With LDA, we obtain for Sn4SiC3 (P-6m2) (remark: doubtful) an average DOS within approximately ±0.2 eV of the Fermi level of 0.346 states/eV per atom.